Computed values

[PBEsol+DMFT] Y2Pd4AlGa3 (space group #38): maximum PM-phase persistent d-shell moment = 0.021 μ_B, largest equal-time local magnetic moment of any d shell = 0.744 μ_B, quasiparticle mass renormalization = 1.010
[SG4] AgSbSe (space group C2/m), on the lattice of AgSbTe: mean density of states in a window of roughly ±0.2 eV centred on E_F = 0.313 states/eV per atom
[DFT (r2SCAN)] θ-Al2O3: total (electronic + ionic) dielectric constant = 8.3 [observed: Al2O3 (α, R-3c): static permittivity = 9.6 (298 K, 99% alumina ceramic)]
[PET-OMAD-S (machine-learned potential)] Ta3InC (space group #63): ΔE_f = -0.32 eV atom⁻¹
[HSE12s] W3MoSe4Te4 (space group #25): theoretical minimum direct band gap = 1.262 eV
[DFT (r2SCAN)] InGa3Al4As8 (space group R3m) (remark: doubtful): lattice thermal conductivity in the c direction at 300 K = 13.41 W m-1 K-1
[rVV10] InCl3 (space group #148), at 3 GPa: average volume per atom = 23.8 Å³ per atom
[DFT (PBEsol)] CaYTeSe (space group #160): elastic stiffness c13 = 44.42 GPa, elastic stiffness c33 = 90.77 GPa, elastic stiffness c44 = 50.81 GPa, orientationally averaged unscreened plasma frequency = 3.913 eV, Drude plasma frequency for light polarized in the basal plane = 4.240 eV, Drude plasma energy ħω_p along the c axis = 3.161 eV
[DFT (PBEsol)] Os4Si3Ge (space group #146): elastic stiffness c13 = 124.7 GPa, elastic stiffness c33 = 412.9 GPa, elastic stiffness c44 = 74.49 GPa, Poisson's ratio (Voigt–Reuss–Hill average) = 0.335, polycrystalline P-wave velocity = 4.889 km s⁻¹, shear sound speed (polycrystalline) = 2.434 km s⁻¹
[rev-vdW-DF2] 1T-HfSe2 (space group #164), under uniaxial strain of -0.8% in the [11-20] direction (remark: without LO-TO splitting): ω_max(Γ) = 216 cm^-1
[vdW-DF-C09] AgBrCl (space group #11), under uniaxial strain of +1% in the [010] direction: mean density of states in a window of roughly ±0.2 eV centred on E_F = 0.803 states/eV per atom, E_strained − E_unstrained = 0.432 meV/atom, uniaxial tensile stress (negative in compression) = 0.358 GPa
[DFT (PBEsol)] BaBeSbH (space group #156): total (electronic + ionic) dielectric constant = 14.4